1. low quartz (SiO2), S at the O position paired with S at the O position, charge 0, atom: Si with 3 O at 1.61 to 1.62 Å and 1 S at 2.09 Å, 2.1 Å from the defect: r2SCAN ground-state q_Bader(Si) 3.12 e, change in Si Bader charge relative to the perfect crystal -0.11 e